DFT results

When Y2MnO4(AsO4) (I-4m2, tetragonal) is calculated with Boltzmann equation in r2SCAN, the wave-like tunneling fraction of the lattice thermal conductivity at 300 K calculated with r2SCAN is 3.63 % and the average frequency-normalised phonon broadening at 300 K at the r2SCAN level is 1.5 %.

We ran r²SCAN on the Sc5AsTe5 (20-1) surface (C2/m, monoclinic) and found that its specific surface energy is 0.47 J/m^2.

We ran r2SCAN+rVV10 on the (20-3) surface of Ge3SbTe6 (P21/m) and found that its vacuum work function is 4.59 eV.

When carlfriesite (CaTe3O8) is calculated with HSE, the 300 K lattice thermal conductivity (LTC) along a from the Peierls–Boltzmann equation using HSE06 is 3.56 W/mK, the lattice thermal conductivity along the b axis at 300 K from the Boltzmann transport equation with HSE06 is 2.62 W/mK, the κL,c (300 K, BTE, HSE06) is 5.54 W/mK, the MFP below which phonons contribute 50% of κ_lat at 300 K (HSE06, BTE) is 31.4 nm, the average lattice thermal conductivity without isotope scattering at 300 K from the Boltzmann transport equation using HSE06 is 4.11 W/mK and the relative contribution of four-phonon processes to the scattering of heat-carrying modes at 300 K, from the Boltzmann transport equation with HSE06 is 4.2 %.

We ran r²SCAN on the G-type La2Si2O7 (100) surface (remark: perhaps lowered by a distortion) and found that its specific surface energy is 0.82 J/m^2.

We ran DD-RSH-CAM on ScAl(BO3)2 (R-3, rhombohedral) and found that its theoretical VBM–CBM gap is 8.70 eV.

When BaPdGa (Pnma, orthorhombic) is calculated with r²SCAN, the theoretical VBM–CBM gap is 0.00 eV.

When Zn3MnSe4 (P-43m) is calculated with r²SCAN, the ΔEf is -0.86 eV/atom.